r2SCAN+rVV10 run on amorphous TiO2 with 4.1 OH per nm², butanal adsorbed, 1.46 nm² cell (remark: one patch of a glass that a learned potential made) finished: shortest adsorbate–surface O–Ti distance (O of the adsorbate, Ti of the surface) = 2.17 Å, adsorbate net charge from Bader analysis = 0.07 e
r2SCAN+rVV10 run on pristine TiN(100), benzaldehyde adsorbed, 1.16 nm² supercell finished: shortest adsorbate–surface O–Ti distance (O of the adsorbate, Ti of the surface) = 1.95 Å, shortest adsorbate–surface C–Ti distance (C of the adsorbate, Ti of the surface) = 2.53 Å, maximum O-C bond strain in the molecule on adsorption = 11 %, adsorbate net charge from Bader analysis = -1.15 e
r2SCAN+rVV10 run on bare C54-phase TiSi2(001), tricarbonyl(trimethylenemethane)ruthenium adsorbed on a full inhibitor layer of trimethoxy(propyl)silane (bound by Si(nPr)(OMe)3 → SiC5H13O2* + CH3O*; 1.3 per nm²), 1.57 nm² supercell (remark: the slab has a lower form) finished: shortest adsorbate–surface O–Ti distance (O of the adsorbate, Ti of the surface) = 2.20 Å, vertical distance of the precursor's Ru above the undisturbed layer's highest heavy atom = 1.1 Å